4H-silicon carbide, sulfur–carbon complex (S(C)–C(Si)), 4H host, defect with charge +1 and Cs point-group symmetry by RPBE at r²SCAN's lattice → ⟨d(C–C)⟩ over 3 C neighbors of the defect C 1.572 Å